* Ra4YbMn3O12 (R-3m): r2SCAN+U cell volume per atom 14.2 Å³ per atom